DFT results

At the r2SCAN level, CrWN2 (Amm2) shows a density of 10.77 g/cm³, an energy above competing phases of 40 meV/atom and a cohesive energy of 5.88 eV/atom.

At the r2SCAN level, Cu3(AsO4)2 (P-1) shows a density of 5.04 g/cm³, an energy above competing phases of -19 meV/atom and a cohesive energy of 4.17 eV/atom. In experiments on Cu3(AsO4)2 (lammerite, P21/c), the density is 5.18 g/cm³.

At the r2SCAN level, orthorhombic MnCuSeI (I2_12_12_1, orthorhombic) shows a density of 5.10 g/cm³, an energy above competing phases of 90 meV/atom and a cohesive energy of 3.24 eV/atom.

At the r2SCAN level, orthorhombic SnK2As2 (Ibam, orthorhombic) shows a density of 3.39 g/cm³, an energy above competing phases of 4 meV/atom and a cohesive energy of 2.68 eV/atom.

According to PBE, rhombohedral Al4NiYSi2 (R-3m, rhombohedral) has a density of 3.54 g/cm³, an energy above competing phases of -5 meV/atom, a cohesive energy of 4.43 eV/atom and a states at Fermi level of 0.24 per eV per atom.

According to r2SCAN+U, triclinic NiCs4O5 (P-1, triclinic) has a density of 4.68 g/cm³ and an energy above competing phases of 43 meV/atom.

According to r2SCAN, orthorhombic EuCl2 (Pnma, orthorhombic) has a density of 4.90 g/cm³ and a cohesive energy of 4.34 eV/atom. Experimentally, EuCl2 (Pnma) has a density of 4.86 g/cm³ (orthorhombic).

At the r2SCAN+U level, orthorhombic NiBaF4 (Cmc2_1, orthorhombic) shows a density of 5.16 g/cm³.

According to r2SCAN, orthorhombic Cu4Zr3Ge4 (Immm, orthorhombic) has a density of 7.86 g/cm³, an energy above competing phases of 16 meV/atom, a cohesive energy of 4.90 eV/atom and a states at Fermi level of 0.44 per eV per atom.

According to PBE, NiV2Se4 (C2/m) has a density of 6.53 g/cm³, an energy above competing phases of 23 meV/atom, a cohesive energy of 4.31 eV/atom and a states at Fermi level of 0.82 per eV per atom.

According to r2SCAN, monoclinic Cr3RbS5 (C2/m, monoclinic) has a density of 3.79 g/cm³, an energy above competing phases of -15 meV/atom and a cohesive energy of 4.07 eV/atom.

At the r2SCAN level, tetragonal Pd2LuSi2 (I4/mmm, tetragonal) shows a density of 8.93 g/cm³, an energy above competing phases of -65 meV/atom, a cohesive energy of 5.28 eV/atom and a states at Fermi level of 0.42 per eV per atom.